{"compound": "tetragonal Ni₃Hf₄P₈", "space_group": "No. 115", "system": "P-site Te (Te(P)) (site 3 of 4), 12.5% Te doping", "method": "HSE06", "near-Fermi-level density of states (DOS, window half-width ≈ 0.4 eV) [states/eV per atom]": 0.239}
{"compound": "orthorhombic MoZr₂Ge₆", "space_group": "No. 21", "system": "neutral vacant Mo site (Va(Mo)), simulation box of 36 atoms", "method": "HSE06", "near-Fermi-level density of states (DOS, window half-width ≈ 0.4 eV) [states/eV per atom]": 0.288}
{"compound": "tetragonal Zn₃Rh₄Sb", "space_group": "No. 139", "system": "Sb-site Pb (Pb(Sb)), on 1 of 4 sublattice sites", "method": "LDA", "near-Fermi-level density of states (DOS, window half-width ≈ 0.4 eV) [states/eV per atom]": 0.278}
{"compound": "MgPt3", "space_group": "Cmmm", "method": "HSE06", "near-Fermi-level density of states (DOS, window half-width ≈ 0.4 eV) [states/eV per atom]": 0.541}
{"compound": "triclinic Ga₃Ni₂Ca₃", "space_group": "No. 2", "system": "neutral vacant Ca site (Va(Ca)) (14-fold site), simulation box of 32 atoms", "method": "r2SCAN+rVV10", "near-Fermi-level density of states (DOS, window half-width ≈ 0.4 eV) [states/eV per atom]": 0.535}
{"compound": "tetragonal Ga₄Pd₃Y", "space_group": "No. 123", "system": "Ga-site Si (Si(Ga)), on 1 of 16 sublattice sites", "method": "HSE06", "near-Fermi-level density of states (DOS, window half-width ≈ 0.4 eV) [states/eV per atom]": 0.382}
{"compound": "trigonal Ga₂Fe₆B", "space_group": "No. 157", "system": "neutral vacant Ga site (Va(Ga)), simulation box of 27 atoms", "method": "BEEF-vdW", "near-Fermi-level density of states (DOS, window half-width ≈ 0.4 eV) [states/eV per atom]": 0.690, "spin polarization near the Fermi level [%]": -43.11, "highest spin magnetic moment among all atomic sites [Bohr magnetons]": 2.552}
{"compound": "orthorhombic Cu₂NiCo₅", "space_group": "No. 25", "system": "Co-site Ru (Ru(Co)) (next to 8 Co and 4 Cu), on 1 of 20 sublattice sites", "method": "HISS", "near-Fermi-level density of states (DOS, window half-width ≈ 0.4 eV) [states/eV per atom]": 0.205, "spin polarization near the Fermi level [%]": 3.83, "highest spin magnetic moment among all atomic sites [Bohr magnetons]": 2.237}